{"formula": "MgPd₂O₃", "sg": "C2/m, No. 12", "xc": "DFT (r2SCAN)", "calculated density [g/cm3]": 7.135, "mean NN distance [Å]": 2.048, "lattice constant a [Å]": 5.750, "unit cell dimension b [Å]": 8.820, "cell parameter along the c axis [Å]": 5.795, "interaxial angle β in the conventional cell [degrees]": 115.4}
{"formula": "BaCu₄Se₃", "sg": "Cmcm, No. 63", "xc": "DFT (r2SCAN)", "longest Cu–X distance (X = first-shell neighbor) [Å]": 2.911}
{"formula": "hafnia", "sg": "Pbcn, No. 60", "case": "ε_[001] = -1.5%, uniaxial", "xc": "MS-PBEl", "CBM effective mass [m₀]": 1.00}
{"formula": "SbOI₃", "sg": "C2/m, No. 12", "xc": "MACE-MPA-0 (machine-learned potential)", "remark": "doubtful: it includes the strain energy of another functional's geometry", "formation enthalpy [eV/atom]": -0.4}